crystal & space group & system & method & remark & result \\
\hline
Co₃FeNi₃ & R3m, No. 160 & - & r2SCAN & - & average volume per atom 10.8 Å^3/atom \\
AlCoLa(100) surface & P2₁/c, No. 14 & d_slab = 9.4 Å & HSE06 & - & DOS within ~0.2 eV of E_F 0.601 states/eV per atom \\
CuNa₅O₂Te & P4/mmm, No. 123 & neutral Cu interstitial, 36-atom supercell, referenced to the pure elements & r2SCAN+D4 & - & formation enthalpy 2.45 eV \\
Sr2AlNbO6 & I4/m & neutral Al vacancy, 40-atom cell & HSE06 & doubtful & total spin moment per cell 3 μB \\
O₉ScSr₃Ta₂ & P3̄m1, No. 164 & Ba substituting for Sr (site 2 of 2), substitution level 1/6 & r2SCAN & - & lattice constant a 5.734 Å; cell parameter along the c axis 7.022 Å; ⟨d_NN⟩ (dopant site, 12-fold coordination) 2.891 Å; change in cell volume per atom 0.875 % \\
O₄SnZn₂ & Cmmm, No. 65 & S substituting for O (3-fold site), substitution level 1/16 & HSE06 & - & calculated largest energy gap near the Fermi level 1.830 eV; calculated E_LUMO − E_HOMO 1.830 eV \\
Ba2Sn3O8 & C2/m & (110) surface, 17.1 Å film & LDA & - & electron affinity 3.23 eV \\
LaPtAlSi2 & I4mm & (100) surface, 10.9 Å film & PBEsol & - & DOS within ~0.2 eV of E_F 0.394 states/eV per atom \\
Ta3Ir2PdGaIn2 & Amm2 & - & r2SCAN & - & DOS within ~0.4 eV of E_F 0.458 states/eV per atom \\
Sc4HfRu & P4/mmm & Y substituting for Sc (13-fold site), 1 in 16 & MACE-MPA-0 (machine-learned potential) & - & ΔE_sub 0.42 eV \\
SrPb2Zr3F18 & Immm & - & r2SCAN & - & formation energy -3.70 eV/atom \\
AuCu₄Mg₄ & I4/mmm, No. 139 & - & PBEsol & - & formation energy -0.11 eV/atom \\
Cl₃KMn & I4/mcm, No. 140 & neutral Cl vacancy (2-fold site), 30-atom supercell, referenced to the pure elements & PBEsol & - & formation enthalpy 3.81 eV \\
zincblende InP & - & Ta substituting for In, substitution level 1/16 & LDA & doubtful: it includes the strain energy of another functional's geometry & ΔE_sub 1.72 eV \\
CaC6 & R-3m & La substituting for Ca, 1 in 8 & optB86b-vdW & - & DOS within ~0.4 eV of E_F 0.212 states/eV per atom \\
Au₃In₂Sn & - & (010) slab, thickness ≈ 8 Å, indices referred to the ordered cell, Bi substituted for the outermost In & HSE06 & - & calculated VBM–CBM gap 0.00 eV \\